First-principles data

monoclinic MnGa₂Cl₈ in #12 by r²SCAN+U+rVV10 => conduction-band effective mass 0.68 mₑ
orthorhombic Na₂GeO₃ in #36 by DFT-HSE06 => calculated energy gap 4.92 eV
orthorhombic Co₅Rh in #65 by DFT-r2SCAN => average volume per atom 11.5 Å^3/atom
rhombohedral K₃Tm₃ZrS₈ in #166 by r²SCAN+rVV10 => Vzz at the K nucleus -2.17 ×10²¹ V/m², quadrupole asymmetry parameter for potassium 0.34, K NQCC (absolute value) 3.16 MHz, highest zero-field quadrupole resonance frequency of the K nuclei 1.61 MHz, Vzz at the Zr nucleus 1.18 ×10²¹ V/m², quadrupole asymmetry parameter for zirconium 0.00
monoclinic HfSnS₄ in #10 by r²SCAN+rVV10 => elastic constant C46 1.6 GPa
monoclinic Sr₂VWO₆ in #12 by r²SCAN+U => average volume per atom 12.3 Å^3/atom
monoclinic K₂Ni(CO₃)₂·4H₂O in #14 by r²SCAN+U+rVV10 shifted to the HSE06 gap => static refractive index n(0) 1.55, high-frequency dielectric constant 2.41, real part of the complex refractive index at 589 nm 1.57, long-wavelength birefringence 0.062, birefringence Δn at 589 nm 0.065, constringence 69
cubic SrGe₂S₅ in #227 by r²SCAN+rVV10 shifted to the HSE06 gap => static refractive index n(0) 2.27, high-frequency dielectric constant 5.14, real part of the complex refractive index at 589 nm 2.37, constringence 17, direct optical absorption onset E_onset at 1 μm⁻¹ 3.53 eV, calculated energy difference ΔE (absorption onset minus band gap) 0.26 eV